Simulation summary

layered LiFe(SO₄)(OH)
functional: r²SCAN+U shifted to the HSE06 gap
long-wavelength refractive index: 1.67
high-frequency dielectric constant: 2.78
refractive index at 589 nm: 1.68
optical anisotropy Δn in the long-wavelength limit: 0.013
birefringence at 589 nm: 0.011
reciprocal dispersive power: 59

zincalstibite (Zn₂AlSb(OH)₁₂)
functional: r²SCAN+rVV10
main component V_zz of the EFG tensor at Zn: 2.93 ×10²¹ V/m²
η of the EFG at Zn: 0.00
magnitude of C_Q(Zn): 8.64 MHz
highest ν_NQR(Zn): 2.59 MHz
main component V_zz of the EFG tensor at Al: 0.35 ×10²¹ V/m²
η of the EFG at Al: 0.00

C₁₈H₁₄Cl₂PdSe₂ in P1̄, #2
functional: r²SCAN+rVV10
computed smallest direct band-gap energy E_g,dir: 2.02 eV

CsPaUO₆ in Imma, #74
functional: r2SCAN
cell volume per atom: 19.9 Å3/atom